| formula | symmetry | case | theory | remark | result |
|---|---|---|---|---|---|
| gaseous tricarbonyl(nitrosyl)cobalt (Co(CO)3(NO)) | - | O atom (bonded to C; one of 3 alike), isolated molecular species | r2SCAN on r2SCAN+rVV10 geometries | - | Bader charge on O in the ground state -1.14 e; atoms-in-molecules (AIM) charge on O with the core vacancy present and its charge counted -0.66 e |
| gaseous CH3C(CH3)NH | - | 10 Pa in 100 Pa N$_{2}$ | unimolecular rate theory on r2SCAN-D4//PBE0-D3(BJ) | the same calculation in ωB97M-V missed its lab check on main-group rates; faster routes may be missing | upper bound on the total one-step unimolecular decomposition rate constant, as log10(k/s⁻¹), at 100 °C -28.6; upper bound on the total one-step unimolecular decomposition rate constant, as log10(k/s⁻¹), at 200 °C -18.6; upper bound on the total one-step unimolecular decomposition rate constant, as log10(k/s⁻¹), at 300 °C -12.1; upper bound on the total one-step unimolecular decomposition rate constant, as log10(k/s⁻¹), at 400 °C -7.5; temperature for an upper-limit total one-step unimolecular decomposition rate of 0.01 s⁻¹ 590 °C |
| Si | - | C-H pair (C$_\text{i}$–H$_\text{i}$), charge +1, Cs symmetry, local vibrational mode: the 7th highest of 7, mostly of atoms other than the defect's H and C | r²SCAN | - | fraction of the mode's kinetic energy on a nearby Si atom (3rd largest contribution among 4 such atoms) 0.06; fraction of the mode's kinetic energy on a nearby Si atom (4th largest contribution among 4 such atoms) 0.04 |
| non-crystalline Ga-Zn oxide of metal composition Ga:Zn = 2:1 | - | Ga atom (bonded to 4 O; 3.27 Å from the defect) at an O vacancy (charge +2; the missing O was bonded to 3 Ga; nearest metals Ga at 2.2 Å, Ga at 2.2 Å, Ga at 2.8 Å, Ga at 3.3 Å and Zn at 3.4 Å) | LAK on r2SCAN geometries | such values missed their lab check; a learned potential made the glass; includes a lasting rearrangement of the glass | quadrupole interaction constant C_Q of the ⁷¹Ga nucleus 19.1 MHz |
| dissociation of adsorbed RuO(Me-amd) into adsorbed RuO and adsorbed Me-amd on Ru(10$\bar{1}$5) | - | Me-amd: N,N'-dimethylacetamidinate | r2SCAN+rVV10//rev-vdW-DF2 | the same calculation in rev-vdW-DF2 missed its lab check; the barrier may be too low, as DFT didn't follow the whole path | transition-state energy relative to the adsorbed reactant 0.82 eV |
| beta-Si$_{3}$N$_{4}$ | - | substitutional Cr impurity at the Si site, growth conditions chosen to minimise the dopant's formation energy, chemical potentials of -0.72 eV (Cr) and -1.6 eV (Si) referenced to the elements | r2SCAN with HSE06 band edges | an unsure finite-size correction; not checked against measurements | E$_{f}$(q = -3, E$_{F}$ = E$_{VBM}$) 15.44 eV; E$_{f}$(q = -4, E$_{F}$ = E$_{VBM}$) 21.33 eV |
| clean TiN (100) facet | - | reaction [C2H6N]* + Ru(chd)(CO)3 → [C2H6N]Ru(chd)(CO)2* + CO (Ru(chd)(CO)3 = tricarbonyl(1,3-cyclohexadiene)ruthenium) at a full inhibitor layer of bis(dimethylamino)dimethylsilane (bound by SiMe2(NMe2)2 → SiC4H12N* + C2H6N*; 1.1 per nm²), less one molecule per cell,, 1.78 nm² supercell | rev-vdW-DF2//r2SCAN+rVV10 | not checked against measurements | reaction energy from the separated reactants to the adsorbed products 0.84 eV; reaction energy from the separated reactants to the separated products 1.01 eV |
| monoclinic ZrO$_{2}$ | #14 | substitutional Be impurity at the Zr site, charge state -2 | r²SCAN | - | atoms-in-molecules (AIM) charge of one zirconium atom 3.3 Å from the defect's center 2.66 e; atoms-in-molecules (AIM) charge of one zirconium atom 3.4 Å from the defect's center 2.66 e; atoms-in-molecules (AIM) charge of one oxygen atom 3.4 Å from the defect's center -1.36 e; atoms-in-molecules (AIM) charge of one zirconium atom 3.5 Å from the defect's center 2.64 e; atoms-in-molecules (AIM) charge of one zirconium atom 3.6 Å from the defect's center 2.66 e; atoms-in-molecules (AIM) charge of one zirconium atom 3.8 Å from the defect's center 2.66 e |
| CdSe | #216 | slip by 1/2[110] on the (001) plane, d = 1.53 Å between the atomic planes on either side of the cut | LDA on r2SCAN geometries | not checked against measurements | unstable stacking fault energy γ$_{usf}$ with in-plane relaxation also allowed 1053 mJ/m² |
| zinc-blende AlP | - | substitutional B impurity at the Al site, growth conditions chosen to minimise the dopant's formation energy, chemical potentials of -0.26 eV (B) and -0.79 eV (Al) referenced to the elements | r2SCAN with HSE06 band edges | not checked against measurements | E$_{f}$(q = +2, E$_{F}$ = E$_{VBM}$) 2.27 eV; E$_{f}$(q = 0, E$_{F}$ = E$_{VBM}$) 1.50 eV; formation energy for E$_{F}$ in the middle of the band gap 1.50 eV |
| dissociative attachment process e + OsO$_{2}$F$_{2}$ → O + OsOF$_{2}$⁻ in the gas phase | - | - | r2SCAN-D4//ωB97X-D3(BJ) | not checked against measurements | minimum energy thermochemically required for the reaction at 0 K 2.91 eV |
| wurtzite Al$_{0.67}$Sc$_{0.33}$N co-doped with Mg (4.17% of cation sites) and Ti (4.17% of cation sites) | - | σ = 0, single SQS configuration, Al$_{28}$Sc$_{16}$Ti$_{2}$Mg$_{2}$N$_{48}$ | r²SCAN | the same calculation in r2SCAN+rVV10 missed its lab check | kt2 (electromechanical coupling) 22.1 % |